Calculated properties

rVV10 run on VHf₂Se₃Te₃ in Cm, two-dimensional (2D) nanosheet, 1-layer (remark: doubtful) finished: E_vac − E_F = 5.29 eV
rVV10 run on PtVS₄ in C2/m, two-dimensional (2D) nanosheet, 2L finished: E_vac − E_F = 6.03 eV
TM run on GaZn₂Ag in R3m, (11-20)-oriented surface, t_film = 8.7 Å finished: E_vac − E_F = 4.14 eV
PBEsol run on AlZr₆N in R-3, (11-20)-oriented surface, t_film = 8.4 Å finished: E_vac − E_F = 3.56 eV
HSE06 run on IrYSi₃ in I4mm, (100)-oriented surface, t_film = 4.2 Å finished: E_vac − E_F = 4.42 eV
PBEsol run on IrMn₃Si in P2₁3, (001)-oriented surface, t_film = 12.5 Å (remark: doubtful) finished: E_vac − E_F = 4.48 eV
r2SCAN run on Pt2In3 in P-3m1, (10-10) surface, 7.9 Å film finished: E_vac − E_F = 4.48 eV
r2SCAN run on Co₃Rh in P4/mmm, (110)-oriented surface, t_film = 3.6 Å finished: E_vac − E_F = 4.61 eV
optB88-vdW run on Sc3RhNi2Sn3, (10-10) film, about 13 Å thick (on the ordered crystal's own axes), with Hf for the outermost Sc finished: E_vac − E_F = 4.38 eV
v2-sregTM run on ZnCo₂Ge in P4/mmm, (110)-oriented surface, t_film = 4.0 Å finished: E_vac − E_F = 4.62 eV
PBEsol run on AlAg₃ in P-6m2, (11-20)-oriented surface, t_film = 8.7 Å (remark: doubtful) finished: E_vac − E_F = 4.38 eV
LDA run on Al₂La₈Ge in C2/m, (001)-oriented surface, t_film = 6.7 Å finished: E_vac − E_F = 3.27 eV
HSE06 run on Sn₅Se₅S in C2/m, (100)-oriented surface, t_film = 18.3 Å finished: E_vac − E_F = 5.24 eV
r²SCAN+SOC run on Ag8In in I4/mmm, (001) surface, 8.3 Å film finished: E_vac − E_F = 4.27 eV
HSE06 run on In₆Cu₇ in R-3m, (10-11)-oriented surface, t_film = 4.4 Å finished: E_vac − E_F = 4.18 eV
LDA run on Sn₆CuNi in R-3, (10-10)-oriented surface, t_film = 8.9 Å (remark: doubtful: the cells may differ in a second way, such as a distortion that only some of them made, so their differences needn't come from the stated change) finished: E_vac − E_F = 4.20 eV
LDA run on GaNiV₄ in Cmmm, (010)-oriented surface, t_film = 12.4 Å finished: E_vac − E_F = 5.53 eV
r²SCAN+SOC run on CuRuCaSi₂ in I-4m2, (100)-oriented surface, t_film = 11.9 Å finished: E_vac − E_F = 3.99 eV
BEEF-vdW run on Al₅PtRh₄ in P4/mmm, (110)-oriented surface, t_film = 8.3 Å finished: E_vac − E_F = 4.93 eV
TM run on NbTi₂Sb, thin (110)-oriented layer, roughly 10 angstroms thick, using the ordered phase's crystallographic axes, outermost antimony atoms replaced by bismuth finished: E_vac − E_F = 4.19 eV
r²SCAN+SOC run on WVNb₂C₃ in R3m, (11-20)-oriented surface, t_film = 6.1 Å finished: E_vac − E_F = 3.65 eV
r2SCAN run on PdCo₂Fe₂, thin (101)-oriented layer, film thickness ~11 Å, plane indexed on the ordered lattice finished: E_vac − E_F = 4.32 eV
r²SCAN+rVV10 run on CoSb₂O₃Br₂, fluorine at the oxygen position (site 2 of 2) in a sheet, substitution level 1/12 (remark: not the ground state; doubtful) finished: E_vac − E_F = 3.77 eV
PBEsol run on Cu₂SbTe₃ in Cc, (010)-oriented surface, t_film = 22.0 Å finished: E_vac − E_F = 4.79 eV